Calculated properties

Crystal  System  Method  Remark  Infrared intensity I_⊥ (per cell, field perpendicular to the surface plane) [km/mol]
α-cristobalite SiO2(101) with 4.9 single silanols per nm²  band of the Mo-N stretch of N bonded to two C and Mo (3 modes per cell) at the reacting site after the step O-H* + Mo(NMe2)4 → O-Mo(NMe2)3* + HNMe2, 1.6 nm² cell  rev-vdW-DF2  not checked against measurements; the product may have lower forms; less sure, as it couples to atoms that were held  11